Relaxed structures from a DFT study of Ca on Al's site next to interstitial H in Al2O3 (R-3c)

They can include metastable forms and reference structures, such as a clean host or a free molecule. Learned potentials proposed many of the starting structures, and made any amorphous part.

A periodic cell (Al75CaHO114, charge +2, net moment 2 μB), relaxed in HSE06:
191
Lattice="4.7529 10.9763 -4.3267 7.1293 -9.6043 -4.3267 -11.8822 -1.372 -4.3267" pbc="T T T"
O -0.744 -1.5 -11.888
O 1.558 0.046 -11.885
O -0.921 1.375 -11.89
Al -0.039 -0.015 -11.039
Al 0 -2.734 -10.587
Al -2.375 1.379 -10.566
Al 2.367 1.326 -10.515
O -1.664 -5.381 -9.768
O 5.444 1.28 -9.769
O 3.126 2.881 -9.788
O -3.849 -4.123 -9.747
O 0.934 -4.092 -9.747
O -1.654 -2.867 -9.74
O 3.104 -2.865 -9.724
O -4.028 -1.266 -9.746
O 0.713 -1.271 -9.715
O 5.475 -1.263 -9.733
O -1.459 -0.003 -9.728
O 3.281 -0.035 -9.67
O -4.022 1.256 -9.748
O 0.723 1.259 -9.721
O -1.643 2.86 -9.731
O -3.828 4.118 -9.749
O 0.905 4.139 -9.721
O -1.66 5.383 -9.73
Al 0.025 -5.45 -9.009
Al -4.779 -5.487 -8.886
Al -2.381 -1.379 -8.903
Al 2.358 -1.401 -8.873
Al 7.119 -1.387 -8.885
Al -4.738 2.749 -8.916
Al -0.005 2.746 -8.889
Al 4.739 2.737 -8.865
Al -2.384 6.861 -8.887
Al -2.45 -4.119 -8.46
Al -4.759 -8.22 -8.41
Al 2.39 -4.13 -8.409
Al -4.741 -0.009 -8.432
Al 0.002 -0.007 -8.406
Al 4.725 -0.023 -8.395
Al 9.506 -0.002 -8.384
Al -2.367 4.122 -8.415
Al 2.376 4.144 -8.385
Al -4.767 8.201 -8.409
Ca 0.058 -8.206 -8.107
O -0.76 -4.228 -7.653
O -3.095 -8.329 -7.569
O -5.488 -6.742 -7.567
O -3.346 -5.461 -7.565
O 1.452 -5.534 -7.578
O -5.503 -4.215 -7.565
O 4.03 -4.228 -7.561
O 1.638 -2.66 -7.558
O -3.11 -2.638 -7.585
O 6.397 -2.63 -7.572
O -5.679 -1.374 -7.594
O -0.915 -1.397 -7.568
O 8.573 -1.369 -7.573
O -3.093 -0.123 -7.585
O 1.64 -0.128 -7.552
O 6.392 -0.104 -7.589
O -5.429 1.495 -7.61
O -0.72 1.481 -7.572
O 4.02 1.485 -7.58
O 8.785 1.477 -7.563
O 1.467 2.748 -7.588
O 6.204 2.738 -7.578
O -3.278 2.753 -7.587
O -5.458 4.019 -7.598
O -0.719 4.006 -7.573
O 4.034 4.006 -7.582
O 8.791 4.006 -7.555
O -7.854 5.592 -7.577
O -3.099 5.589 -7.568
O 1.644 5.615 -7.555
O -5.684 6.85 -7.575
O -0.924 6.863 -7.565
O -3.12 8.076 -7.563
O -1.086 -9.828 -7.503
O -0.891 -6.36 -7.533
O 3.822 -1.389 -7.547
Al 9.507 -2.727 -6.758
Al -2.371 1.371 -6.765
Al -7.132 -6.856 -6.724
Al -2.486 -6.812 -6.669
Al 2.498 -6.815 -6.68
Al -4.759 -2.74 -6.737
Al 0.029 -2.703 -6.674
Al 4.753 -2.746 -6.72
Al -7.001 1.412 -6.748
Al 2.372 1.37 -6.748
Al 7.133 1.368 -6.732
Al -4.745 5.496 -6.741
Al -0.005 5.492 -6.731
Al 4.759 5.491 -6.727
Al -2.402 9.531 -6.716
Al -2.364 -1.381 -6.269
Al 7.116 -1.373 -6.251
H -8.892 0.674 -6.277
Al -9.564 2.81 -6.316
Al -4.71 2.778 -6.281
Al 0.006 2.753 -6.258
Al -4.79 -5.457 -6.241
Al 0.034 -5.486 -6.154
Al 4.795 -5.47 -6.245
Al -7.131 -1.375 -6.247
Al 2.392 -1.368 -6.233
Al 4.756 2.742 -6.24
Al -2.382 6.84 -6.246
Al 2.373 6.843 -6.239
Al 7.132 6.864 -6.243
Al 2.354 -9.645 -6.134
O 0.923 -6.929 -5.49
O -6.345 0.098 -5.495
O -8.742 1.276 -5.516
O -6.388 2.701 -5.505
O 5.682 -6.857 -5.402
O -1.65 -5.573 -5.356
O 3.122 -5.603 -5.399
O 7.85 -5.588 -5.413
O -8.783 -4.003 -5.407
O -4.033 -3.996 -5.399
O 0.734 -4.004 -5.409
O 5.476 -3.995 -5.401
O -6.212 -2.737 -5.4
O -1.442 -2.75 -5.415
O 3.294 -2.745 -5.394
O -8.8 -1.482 -5.403
O -4.005 -1.503 -5.429
O 0.737 -1.485 -5.389
O 5.474 -1.483 -5.41
O -1.641 0.111 -5.418
O 3.111 0.12 -5.404
O -3.808 1.384 -5.448
O 0.921 1.372 -5.421
O 5.67 1.372 -5.408
O 3.102 2.631 -5.425
O -1.636 2.652 -5.419
O -4.012 4.235 -5.402
O 0.733 4.231 -5.417
O 5.485 4.225 -5.415
O -1.448 5.492 -5.406
O 3.304 5.48 -5.413
O 5.481 6.743 -5.417
O 0.726 6.753 -5.405
O 3.098 8.33 -5.396
O 0.929 9.596 -5.409
O 3.134 -8.134 -5.35
Al -4.725 -0.033 -4.677
Al -2.389 -4.094 -4.55
Al 0.002 0.006 -4.566
Al 4.761 -0.002 -4.568
Al -2.36 4.139 -4.565
Al 2.383 4.111 -4.597
Al 4.753 8.22 -4.57
Al 4.78 -8.236 -4.543
Al 2.392 -4.114 -4.549
Al -9.597 -0.108 -4.439
Al 2.407 -6.881 -4.051
Al -4.768 -2.745 -4.079
Al -0.002 -2.741 -4.055
Al 4.74 -2.731 -4.077
Al -2.33 1.438 -4.148
Al 2.364 1.367 -4.136
Al 0.002 5.494 -4.095
Al 4.762 5.481 -4.089
O 1.642 -5.391 -3.272
O -3.238 0.011 -3.348
O -0.724 1.266 -3.253
O 1.637 2.855 -3.264
O 1.651 5.391 -3.269
O -0.923 -4.106 -3.233
O 3.827 -4.113 -3.242
O 1.646 -2.86 -3.241
O -3.108 -2.836 -3.242
O -0.746 -1.254 -3.242
O -5.484 -1.239 -3.244
O 4.017 -1.24 -3.241
O 1.45 0.006 -3.249
O -5.024 1.178 -3.191
O 3.996 1.307 -3.213
O -3.043 2.881 -3.242
O -0.9 4.131 -3.241
O 3.832 4.103 -3.245
Al 2.369 -1.368 -2.399
Al -0.005 2.741 -2.403
Al -2.346 -1.42 -2.346
Al -0.003 0.001 -1.922
O 0.907 -1.383 -1.093
O -1.656 -0.122 -1.085
O 0.714 1.473 -1.067

A periodic cell (Al75CaHO114, charge +1, net moment 1 μB), relaxed in HSE06:
191
Lattice="4.7529 10.9763 -4.3267 7.1293 -9.6043 -4.3267 -11.8822 -1.372 -4.3267" pbc="T T T"
O -0.727 -1.487 -11.894
O 1.643 0.115 -11.902
O -0.926 1.365 -11.891
Al 0 -0.003 -11.064
Al 0.025 -2.739 -10.577
Al -2.359 1.379 -10.576
Al 2.367 1.379 -10.585
O -3.843 -4.165 -9.79
O 5.455 -1.234 -9.778
O 5.466 1.275 -9.75
O -1.609 -5.37 -9.678
O 0.932 -4.109 -9.729
O -1.646 -2.859 -9.737
O 3.096 -2.842 -9.733
O 0.72 -1.256 -9.734
O -4.022 -1.24 -9.734
O -1.459 -0.006 -9.739
O 3.269 0.003 -9.746
O -4.008 1.267 -9.725
O 0.72 1.262 -9.748
O -1.644 2.864 -9.746
O 3.096 2.859 -9.736
O -3.825 4.12 -9.746
O 0.921 4.121 -9.743
O -1.647 5.378 -9.743
Al 7.139 -1.303 -9.015
Al -4.752 -5.509 -8.875
Al 0.034 -5.486 -8.872
Al -2.358 -1.372 -8.881
Al 2.35 -1.372 -8.891
Al -4.739 2.754 -8.892
Al 0.001 2.753 -8.937
Al 4.744 2.758 -8.899
Al -2.382 6.862 -8.904
Al 4.665 0.019 -8.475
Al -4.763 -8.241 -8.404
Al -2.345 -4.135 -8.393
Al 2.393 -4.106 -8.416
Al -4.751 0.006 -8.383
Al -0.009 -0.004 -8.426
Al 9.516 -0.008 -8.409
Al -2.369 4.124 -8.411
Al 2.367 4.122 -8.404
Al -4.756 8.236 -8.416
O 6.362 -0.002 -7.693
O -0.927 -9.6 -7.574
O -3.11 -8.337 -7.578
O -5.485 -6.744 -7.585
O -0.717 -6.747 -7.552
O -3.298 -5.49 -7.575
O 1.464 -5.471 -7.564
O -5.473 -4.23 -7.581
O 4.078 -4.191 -7.586
O -3.111 -2.647 -7.596
O 1.647 -2.63 -7.564
O -5.669 -1.363 -7.56
O -0.923 -1.379 -7.574
O 8.561 -1.383 -7.567
O 3.768 -1.321 -7.564
O -3.102 -0.125 -7.574
O 1.619 -0.098 -7.569
O -5.457 1.481 -7.564
O -0.753 1.468 -7.607
O 4.013 1.492 -7.58
O 8.77 1.474 -7.566
O -3.29 2.748 -7.578
O 1.449 2.729 -7.585
O 6.211 2.74 -7.573
O -5.464 4.005 -7.573
O -0.714 4.002 -7.57
O 4.026 4.003 -7.573
O 8.775 3.999 -7.568
O -7.806 5.61 -7.567
O -3.121 5.608 -7.597
O -5.663 6.87 -7.569
O -0.94 6.874 -7.592
O -3.115 8.127 -7.588
O -0.717 -4.225 -7.549
O 6.201 -2.079 -7.508
O 1.623 5.572 -7.526
Al -2.38 9.606 -6.766
Al -7.133 -6.858 -6.734
Al -2.372 -6.86 -6.726
Al 2.361 -6.855 -6.735
Al -4.75 -2.741 -6.726
Al 0 -2.746 -6.72
Al 4.638 -2.659 -6.668
Al 9.593 -2.733 -6.718
Al -7.094 1.35 -6.717
Al -2.398 1.36 -6.733
Al 2.379 1.375 -6.727
Al 7.156 1.442 -6.679
Al -4.751 5.491 -6.735
Al -0.056 5.536 -6.686
Al 4.759 5.486 -6.73
Al -0.024 2.648 -6.364
Al 2.37 -9.577 -6.272
Al 4.751 -5.529 -6.281
Al 4.753 2.748 -6.253
Al -2.403 6.863 -6.272
Al -4.752 -5.483 -6.242
Al -0.004 -5.481 -6.234
Al -7.135 -1.377 -6.236
Al -2.371 -1.379 -6.243
Al 2.33 -1.338 -6.245
Al -9.453 2.749 -6.212
Al -4.75 2.749 -6.247
Al 2.373 6.856 -6.248
Al 7.13 6.862 -6.25
Al 7.171 -1.354 -6.114
O 5.539 -3.978 -5.522
O -1.508 5.478 -5.473
O 0.72 6.817 -5.472
O 3.1 -8.114 -5.407
O 0.924 -6.852 -5.403
O 5.67 -6.875 -5.382
O -1.657 -5.598 -5.394
O 3.115 -5.588 -5.417
O 7.858 -5.596 -5.434
O -8.779 -4.003 -5.419
O -4.023 -4.007 -5.41
O 0.731 -4.003 -5.397
O -1.457 -2.751 -5.411
O -6.206 -2.746 -5.417
O 3.286 -2.717 -5.395
O -8.784 -1.481 -5.404
O -4.022 -1.488 -5.418
O 0.713 -1.486 -5.402
O -6.398 0.107 -5.406
O -1.652 0.104 -5.413
O 3.097 0.121 -5.4
O -8.572 1.368 -5.395
O -3.831 1.368 -5.419
O 0.909 1.357 -5.419
O 5.685 1.377 -5.41
O -6.385 2.629 -5.391
O -1.643 2.611 -5.444
O 3.113 2.628 -5.407
O 0.735 4.076 -5.355
O -4.029 4.234 -5.412
O 5.501 4.226 -5.42
O 3.312 5.475 -5.41
O 5.487 6.746 -5.41
O 3.1 8.34 -5.399
O 0.931 9.644 -5.432
O 5.475 -1.446 -5.329
Al 4.745 -8.242 -4.564
Al -2.381 -4.112 -4.559
Al 2.379 -4.116 -4.563
Al -9.505 -0.002 -4.564
Al -4.747 -0.002 -4.575
Al -0.012 -0.009 -4.559
H 0.165 3.794 -4.602
Al -2.377 4.105 -4.612
Al 4.759 8.227 -4.567
Al 4.74 0.031 -4.537
Al 2.487 4.105 -4.5
Al 2.383 -6.855 -4.093
Al -0.002 -2.757 -4.079
Al -4.753 -2.744 -4.092
Al 4.755 -2.71 -4.051
Al -7.129 1.377 -4.079
Al -2.378 1.375 -4.086
Al 2.369 1.363 -4.082
Al 4.784 5.485 -4.084
Ca -0.055 5.697 -3.639
O 3.851 -4.111 -3.269
O -3.098 -2.85 -3.265
O -5.478 -1.256 -3.257
O -3.299 0.003 -3.255
O -3.159 2.845 -3.267
O -0.991 3.863 -3.28
O 1.658 -5.375 -3.248
O -0.929 -4.126 -3.241
O 1.652 -2.86 -3.244
O -0.728 -1.282 -3.239
O 4.017 -1.25 -3.223
O 1.452 -0.008 -3.243
O -0.732 1.214 -3.237
O -5.487 1.26 -3.243
O 4.027 1.257 -3.239
O 1.662 2.845 -3.234
O 3.932 4.065 -3.248
O 1.937 5.343 -3.192
Al -2.376 -1.371 -2.415
Al 2.371 -1.375 -2.398
Al 0.01 2.669 -2.365
Al -0.006 -0.028 -1.92
O 0.921 -1.38 -1.079
O -1.648 -0.119 -1.073
O 0.725 1.468 -1.074

A periodic cell (Al75CaHO114), relaxed in HSE06:
191
Lattice="4.7529 10.9763 -4.3267 7.1293 -9.6043 -4.3267 -11.8822 -1.372 -4.3267" pbc="T T T"
O -0.722 -1.496 -11.89
O 1.667 0.093 -11.879
O -0.906 1.332 -11.827
Al 0.015 -0.027 -11.033
Al 0 -2.746 -10.573
Al -2.363 1.362 -10.566
Al 2.376 1.363 -10.57
O 3.083 -2.837 -9.766
O -1.646 -5.375 -9.736
O -3.793 -4.089 -9.728
O 0.907 -4.109 -9.736
O -1.637 -2.847 -9.727
O 0.728 -1.263 -9.727
O 5.48 -1.266 -9.737
O -4.021 -1.25 -9.735
O -1.454 -0.009 -9.712
O 3.303 0.002 -9.734
O -4.018 1.269 -9.743
O 0.733 1.252 -9.722
O 5.481 1.25 -9.735
O 3.081 2.848 -9.73
O -1.651 2.857 -9.743
O -3.83 4.113 -9.743
O 0.911 4.119 -9.748
O -1.652 5.375 -9.74
Al -4.702 -5.455 -8.874
Al -0.002 -5.487 -8.892
Al -2.377 -1.371 -8.885
Al 2.379 -1.364 -8.895
Al 7.127 -1.345 -8.895
Al -4.759 2.746 -8.903
Al -0.001 2.743 -8.919
Al 4.726 2.723 -8.897
Al -2.374 6.86 -8.897
Al -2.362 -4.1 -8.408
Al 2.35 -4.085 -8.421
Al -4.749 0.003 -8.415
Al -0.002 -0.003 -8.403
Al 4.755 0.002 -8.415
Al 9.516 -0.022 -8.408
Al -2.381 4.117 -8.423
Al 2.375 4.118 -8.416
Al -4.748 8.219 -8.411
Al -4.741 -8.283 -8.343
O 4.028 -4.147 -7.684
O -0.911 -9.607 -7.57
O -3.094 -8.357 -7.559
O -5.49 -6.749 -7.597
O -0.742 -6.748 -7.583
O -3.291 -5.484 -7.572
O 1.43 -5.478 -7.59
O -0.735 -4.222 -7.564
O -3.098 -2.623 -7.565
O 1.637 -2.62 -7.569
O 6.417 -2.621 -7.59
O -5.666 -1.36 -7.563
O -0.921 -1.367 -7.557
O 3.826 -1.357 -7.578
O 8.588 -1.372 -7.57
O -3.103 -0.109 -7.573
O 1.646 -0.107 -7.568
O 6.409 -0.101 -7.583
O -5.483 1.486 -7.579
O -0.735 1.488 -7.574
O 4.023 1.481 -7.572
O 8.782 1.472 -7.569
O -3.294 2.747 -7.576
O 1.454 2.74 -7.583
O 6.201 2.742 -7.573
O -5.485 4.003 -7.585
O -0.726 4.002 -7.591
O 4.01 4 -7.562
O 8.785 4.012 -7.612
O -7.858 5.595 -7.565
O -3.103 5.596 -7.576
O 1.644 5.597 -7.574
O -5.677 6.855 -7.577
O -0.922 6.857 -7.574
O -3.098 8.115 -7.575
O -5.458 -4.204 -7.525
Al 2.346 -6.855 -6.75
Al -0.008 5.483 -6.756
Al -7.136 -6.859 -6.739
Al -2.376 -6.862 -6.728
Al -4.741 -2.728 -6.716
Al -0.009 -2.741 -6.72
Al 4.76 -2.722 -6.748
Al 9.512 -2.737 -6.721
Al -7.129 1.368 -6.729
Al -2.385 1.372 -6.736
Al 2.379 1.369 -6.73
Al 7.128 1.378 -6.73
Al -4.762 5.49 -6.743
Al 4.735 5.486 -6.717
Al -2.37 9.599 -6.73
Al 2.377 -9.595 -6.254
Al -7.115 -1.378 -6.252
Al -4.766 2.736 -6.267
Al 0.011 2.735 -6.309
Al 4.751 2.75 -6.254
Al 2.379 6.86 -6.256
Al -4.757 -5.47 -6.245
Al -0.007 -5.494 -6.242
Al -2.375 -1.362 -6.245
Al 2.377 -1.374 -6.249
Al 7.128 -1.361 -6.239
Al -9.493 2.748 -6.246
Al 7.115 6.848 -6.249
Al -2.382 6.857 -6.249
Ca 4.754 -5.516 -6.003
O -4.073 4.24 -5.451
O 3.12 -8.111 -5.424
O 0.835 -6.921 -5.43
O -1.66 -5.601 -5.407
O 2.796 -5.613 -5.368
O 7.862 -5.613 -5.407
O -8.771 -4.022 -5.417
O -4.019 -4 -5.394
O 0.682 -3.985 -5.398
O 5.632 -3.745 -5.382
O 3.302 -2.754 -5.423
O -6.2 -2.74 -5.399
O -1.47 -2.73 -5.397
O -8.751 -1.509 -5.403
O -4.021 -1.479 -5.404
O 0.726 -1.478 -5.404
O 5.474 -1.386 -5.43
O -6.401 0.111 -5.412
O -1.645 0.128 -5.406
O 3.097 0.117 -5.408
O -8.576 1.369 -5.405
O -3.831 1.359 -5.445
O 0.916 1.382 -5.412
O 5.679 1.395 -5.407
O -6.404 2.631 -5.414
O 3.104 2.628 -5.409
O -1.623 2.672 -5.395
O 0.744 4.223 -5.432
O 5.469 4.225 -5.401
O -1.447 5.474 -5.411
O 3.29 5.486 -5.406
O 5.471 6.747 -5.396
O 0.729 6.763 -5.422
O 3.104 8.326 -5.401
O 0.922 9.609 -5.41
O 5.868 -7.128 -5.331
Al -2.378 -4.114 -4.565
Al 2.326 -4.093 -4.553
Al -9.453 -0.029 -4.553
Al -4.754 0.003 -4.571
Al 0.005 0.004 -4.563
Al 4.753 0.032 -4.57
Al -2.503 4.15 -4.578
Al 2.388 4.106 -4.566
Al 4.754 8.222 -4.559
Al 4.759 -8.297 -4.543
Al 2.323 -6.851 -4.09
Al -4.752 -2.742 -4.081
Al -0.017 -2.74 -4.084
Al 4.792 -2.708 -4.095
Al -7.128 1.377 -4.088
Al -2.386 1.367 -4.089
Al 2.381 1.359 -4.09
H -0.546 3.425 -4.142
Al 4.75 5.488 -4.084
Al 0.052 5.566 -4.14
O -3.178 2.826 -3.363
O -0.741 4.001 -3.378
O 3.842 -4.126 -3.287
O 1.464 -0.018 -3.253
O -5.488 1.252 -3.255
O 1.654 5.382 -3.251
O 1.617 -5.374 -3.194
O -0.932 -4.117 -3.24
O -3.107 -2.856 -3.238
O 1.643 -2.855 -3.245
O -5.477 -1.261 -3.243
O -0.73 -1.265 -3.238
O 4.035 -1.256 -3.247
O -3.295 -0.005 -3.248
O -0.708 1.253 -3.243
O 4.028 1.26 -3.246
O 1.668 2.837 -3.234
O 3.83 4.114 -3.243
Al -2.381 -1.377 -2.397
Al 2.393 -1.381 -2.404
Al 0.107 2.616 -2.271
Al 0.012 -0.046 -1.912
O 0.934 -1.397 -1.079
O -1.637 -0.163 -1.068
O 0.839 1.393 -1.075

A periodic cell (Al75CaHO114, charge +2, net moment 2 μB), relaxed in DD-r2SCAN (32.2% exact exchange):
191
Lattice="4.7188 10.8976 -4.2966 7.0782 -9.5354 -4.2966 -11.797 -1.3622 -4.2966" pbc="T T T"
O -0.739 -1.487 -11.808
O 1.546 0.048 -11.806
O -0.914 1.366 -11.811
Al -0.039 -0.013 -10.964
Al -0.002 -2.714 -10.516
Al -2.36 1.37 -10.496
Al 2.348 1.316 -10.446
O -1.652 -5.338 -9.704
O -3.823 -4.091 -9.683
O 0.926 -4.061 -9.681
O -1.643 -2.845 -9.675
O 3.082 -2.844 -9.659
O -4 -1.256 -9.681
O 0.706 -1.262 -9.651
O 5.434 -1.253 -9.669
O -1.45 -0.002 -9.663
O -3.994 1.249 -9.683
O 0.717 1.251 -9.657
O 5.386 1.27 -9.695
O -1.632 2.84 -9.668
O 3.1 2.862 -9.726
O -3.803 4.089 -9.685
O 0.894 4.112 -9.655
O -1.649 5.347 -9.666
O 3.252 -0.037 -9.607
Al 0.026 -5.41 -8.952
Al -4.706 2.731 -8.856
Al -4.746 -5.446 -8.827
Al -2.365 -1.368 -8.844
Al 2.339 -1.393 -8.814
Al 7.067 -1.373 -8.828
Al -0.007 2.727 -8.831
Al 4.697 2.722 -8.801
Al -2.367 6.813 -8.829
Al -4.724 -8.16 -8.356
Al -2.43 -4.088 -8.402
Al 2.371 -4.103 -8.353
Al -4.709 -0.007 -8.376
Al 0.001 -0.007 -8.351
Al -2.351 4.094 -8.363
Al -4.734 8.145 -8.355
Al 4.686 -0.022 -8.339
Al 9.438 0.001 -8.327
Al 2.356 4.115 -8.33
Ca 0.071 -8.138 -8.024
O -0.758 -4.215 -7.587
O -5.394 1.485 -7.557
O -1.078 -9.76 -7.455
O -3.072 -8.266 -7.519
O -5.45 -6.694 -7.519
O -0.895 -6.304 -7.491
O 1.441 -5.502 -7.532
O -3.325 -5.419 -7.515
O -5.465 -4.182 -7.516
O 3.999 -4.198 -7.512
O -3.089 -2.619 -7.534
O 1.624 -2.643 -7.509
O 6.35 -2.609 -7.523
O -5.638 -1.363 -7.543
O -0.909 -1.387 -7.519
O 3.793 -1.379 -7.498
O 8.511 -1.356 -7.527
O -3.072 -0.12 -7.536
O 1.626 -0.127 -7.502
O 6.345 -0.099 -7.542
O -0.716 1.471 -7.524
O 3.987 1.474 -7.528
O 8.721 1.467 -7.512
O -3.255 2.735 -7.541
O 1.456 2.728 -7.538
O 6.158 2.719 -7.53
O -5.421 3.992 -7.547
O -0.715 3.98 -7.526
O 4.001 3.978 -7.531
O 8.726 3.978 -7.507
O -3.078 5.549 -7.518
O -7.799 5.552 -7.527
O 1.631 5.574 -7.505
O -5.643 6.802 -7.525
O -0.917 6.815 -7.517
O -3.1 8.018 -7.514
Al -7.082 -6.807 -6.681
Al 2.479 -6.791 -6.652
Al -4.726 -2.717 -6.691
Al 4.718 -2.726 -6.676
Al 9.438 -2.704 -6.713
Al -6.956 1.399 -6.694
Al -2.357 1.364 -6.728
Al 2.353 1.359 -6.702
Al 7.079 1.36 -6.686
Al -4.711 5.458 -6.696
Al -0.007 5.455 -6.687
Al 4.725 5.451 -6.682
Al -2.389 9.46 -6.673
Al -2.476 -6.761 -6.622
Al 0.026 -2.684 -6.632
Al -9.494 2.795 -6.273
Al -4.758 -5.414 -6.202
Al 4.756 -5.432 -6.206
Al -7.08 -1.363 -6.206
Al -2.349 -1.37 -6.229
Al 2.374 -1.36 -6.194
Al 7.063 -1.361 -6.212
H -8.852 0.681 -6.228
Al 0.01 2.736 -6.222
Al 4.721 2.722 -6.199
Al -4.678 2.758 -6.241
Al -2.366 6.792 -6.207
Al 2.356 6.79 -6.199
Al 7.081 6.815 -6.205
Al 2.305 -9.568 -6.079
Al 0.036 -5.442 -6.115
O 0.909 -6.883 -5.458
O -6.304 0.098 -5.455
O -8.676 1.272 -5.477
O -6.343 2.683 -5.467
O 5.641 -6.809 -5.369
O 3.095 -5.57 -5.371
O 7.795 -5.545 -5.379
O -8.72 -3.975 -5.373
O -4.004 -3.965 -5.364
O 0.73 -3.974 -5.373
O 5.435 -3.967 -5.368
O -6.169 -2.715 -5.364
O -1.433 -2.729 -5.38
O 3.269 -2.726 -5.361
O -8.738 -1.47 -5.369
O -3.979 -1.484 -5.391
O 0.732 -1.474 -5.356
O 5.434 -1.47 -5.376
O -1.624 0.112 -5.385
O 3.088 0.118 -5.37
O -3.774 1.379 -5.416
O 0.914 1.364 -5.387
O 5.628 1.363 -5.374
O -1.62 2.643 -5.392
O 3.079 2.613 -5.389
O -3.984 4.205 -5.368
O 0.729 4.202 -5.383
O 5.445 4.195 -5.381
O 3.28 5.44 -5.377
O -1.438 5.456 -5.372
O 0.721 6.708 -5.371
O 5.442 6.695 -5.382
O 3.076 8.266 -5.357
O 0.921 9.538 -5.384
O 3.114 -8.084 -5.313
O -1.64 -5.533 -5.321
Al -4.7 -0.017 -4.639
Al 2.366 4.082 -4.564
Al 4.747 -8.177 -4.513
Al -2.372 -4.064 -4.521
Al 2.376 -4.088 -4.522
Al 0.008 0.005 -4.536
Al 4.725 0 -4.536
Al -2.343 4.116 -4.536
Al 4.721 8.161 -4.538
Al -9.523 -0.104 -4.409
Al -4.731 -2.722 -4.053
Al 4.705 -2.711 -4.053
Al -2.295 1.448 -4.14
Al 2.35 1.358 -4.111
Al 4.727 5.442 -4.063
Al 0.003 5.458 -4.07
Al 2.388 -6.831 -4.033
Al 0.001 -2.723 -4.032
O -3.137 -0.032 -3.385
O 1.629 -5.354 -3.254
O -0.915 -4.078 -3.213
O 3.8 -4.085 -3.225
O -3.083 -2.818 -3.22
O 1.636 -2.84 -3.222
O -5.44 -1.234 -3.216
O -0.734 -1.248 -3.221
O 3.988 -1.232 -3.221
O 1.443 0.007 -3.229
O -4.971 1.146 -3.169
O -0.712 1.262 -3.236
O 3.969 1.296 -3.197
O 1.628 2.835 -3.242
O -3.015 2.857 -3.226
O -0.892 4.104 -3.222
O 3.804 4.075 -3.223
O 1.638 5.355 -3.249
Al 2.353 -1.359 -2.385
Al -0.003 2.725 -2.388
Al -2.316 -1.425 -2.321
Al 0 0.003 -1.912
O 0.9 -1.373 -1.087
O -1.641 -0.121 -1.081
O 0.714 1.465 -1.063
